Computed values

Compound & Symmetry & Case & Functional & Remark & Result \\
\hline
EuPd3 & - & (111) film, about 7 Å thick, with Sc for the outermost Eu & GGA-PBEsol & - & E$_{vac}$ − E$_F$ 4.68 eV \\
La$_2$RhPdGe$_4$(110) surface & Amm2, no. 38 & 4.6 Å film & HISS & - & calculated band gap 0.00 eV \\
ordered Mo$_{0.5}$W$_{0.5}$Ni$_2$Si$_3$ & Pm, no. 6 & - & PET-OMat-S (machine-learned potential) & - & ΔH$_f$ -0.40 eV per atom \\
Ti$_4$RuNi$_3$Si$_4$ & Pm, no. 6 & neutral Si$_\text{Ti}$ (site 2 of 4), 24-atom cell & TM & - & N(E) within ~0.4 eV of E$_F$ 0.620 states/eV per atom \\
Zr$_3$Pt$_5$ & P4/mmm, no. 123 & Ta$_\text{Zr}$ (14-fold site), 1 in 12 & optPBE-vdW & - & N(E) within ~0.4 eV of E$_F$ 0.488 states/eV per atom \\
ordered In$_{1.5}$Al$_{1.5}$NAs$_2$ & P3m1, no. 156 & Ge$_\text{As}$ (site 3 of 4), 1 in 12 & GGA-PBEsol & - & N(E) within ~0.4 eV of E$_F$ 0.130 states/eV per atom \\
SrCa$_8$Bi$_6$(0001) surface & R$\bar{3}$, no. 148 & 14.5 Å film & GGA-PBEsol & - & IP 3.41 eV \\
wurtsalt ZnZrN2 & P3m1 & Si substituting for N (6-fold site), 1 in 18 & GW (G₀W₀@HSE06) & doubtful & calculated width of the largest electronic gap close to E$_F$ 1.042 eV \\